First-principles data

monoclinic hafnium oxide (space group P2₁/c, No. 14), Sn–N complex (Sn_Hf–Nᵢ), q = 0, S = 1/2, approximately C1 symmetry
functional: PBEsol on HSE06 geometries
integrated spin density summed over all Hf sites: 0.04 electrons
integrated spin density summed over all N sites: 0.49 electrons
integrated spin density summed over all O sites: 0.47 electrons
integrated spin density summed over all Sn sites: 0.00 electrons

Br-substituted H/4H-SiC(0001̄) (one H atop each outermost C, 9.2 H per nm² replaced), removal of one surface atom as CBr4(g), lateral cell area of 0.98 nm²
functional: rev-vdW-DF2//r²SCAN+rVV10
remark: not checked against measurements; a rebuilt layer, which a real surface needn't reach; an upper bound; on the hexagonally stacked one of this polytype's two terraces
E_removal (easiest site found, any ligands from the surface): 7.82 eV

niobium disilicide (space group P6₂22, No. 180), P at an interstitial site (Pᵢ), at 1 bar P2, assuming no compound formation
functional: RPBE on rescaled r²SCAN geometries
remark: not checked against measurements
log10 of the phosphorus solubility (atoms per host atom) at 100 °C: -37.9
log10 of the phosphorus solubility (atoms per host atom) at 400 °C: -23.4
log10 of the phosphorus solubility (atoms per host atom) at 800 °C: -16.6

α-cristobalite SiO₂(101) surface with 4.9 single silanol groups per nm², band of the scissor of NH2 bonded to Hf (one mode per cell) at the reacting site after the step O-HfBr3* + NH3 → O-HfBr2(NH2)* + HBr (earlier: HfBr4 binds at O-H and loses Br as HBr), lateral cell size 1.6 nm²
functional: rev-vdW-DF2
remark: not checked against measurements; the product may have lower forms
IR band intensity per simulation cell (electric field along the surface normal): 7.0 km/mol